First-principles data

Calculations on the band of the symmetric Mo-Cl stretch of Cl bonded to three Mo (mixed with the symmetric W-Cl stretch of Cl bonded to Mo and W; one mode per cell) at the reacting site after the step WCl5 → WCl4* + Cl* on bare molybdenum (110) substrate (computational cell 1.1 nm² in area) with rev-vdW-DF2 (remark: the product may have lower forms) yield an average interatomic distance in the bonds that stretch of 2.492 Å.
With r²SCAN+rVV10, we obtain for the band of the antisymmetric C-H stretch of CH3 bonded to Si (6 modes per cell) at the reacting site before the step O-SiMe3* + MgCp2 → O-Mg(C5H5)* + Si(C5H5)Me3 (earlier: SiMe3(NMe2) binds at O-H and loses NMe2 as HNMe2) on α-cristobalite SiO₂(101) with a single-silanol density of 4.9 nm⁻² (computational cell 1.6 nm² in area) an average interatomic distance in the bonds that stretch of 1.095 Å and a longitudinal Cartesian force constant between the bonded atoms of 30.0 eV/Å².